When neutral V_Mg (6-fold site) in BaMg₂ [#194] (Ba-rich limit, 36-atom supercell) is calculated with r²SCAN, the formation energy E_f is 0.91 eV. We ran SG4 on a neutral F interstitial in In5AlAs4Sb2 [P3m1] (36-atom cell, from the pure elements) (remark: doubtful: it includes the strain energy of another functional's geometry) and found that its formation energy E_f is -2.41 eV. When neutral Cd_Zn (next to 1 S and 3 Se) in Cd₂ZnSSe₂ [#156] (36-atom supercell, referenced to the pure elements) is calculated with LDA (remark: doubtful: it includes the strain energy of another functional's geometry), the formation energy E_f is 0.09 eV. We ran MACE-MPA-0 (machine-learned potential) on neutral In_As (site 1 of 4) in InGa₅P₂As₄ [#8] (36-atom supercell, referenced to the pure elements) and found that its formation energy E_f is 1.73 eV. We ran SevenNet-l3i5+D3(BJ) (machine-learned potential) on neutral V_Sc (site 2 of 6) in YSc₆GaN₈ [#25] (32-atom supercell, referenced to the pure elements) and found that its formation energy E_f is 8.68 eV. We ran PBEsol on neutral V_Ni (site 2 of 2) in Ni₃AgAl₄ [#123] (32-atom supercell, referenced to the pure elements) and found that its formation energy E_f is 1.21 eV. We ran LDA on neutral V_N (site 1 of 2) in CsKNiC₄N₄ [#15] (44-atom supercell, referenced to the pure elements) (remark: doubtful: it includes the strain energy of another functional's geometry) and found that its formation energy E_f is 3.79 eV. We ran rev-vdW-DF2 on a neutral Zn vacancy in CaCuZnAl [R3m] (32-atom cell, from the pure elements) (remark: doubtful: it includes the strain energy of another functional's geometry) and found that its formation energy E_f is 0.83 eV.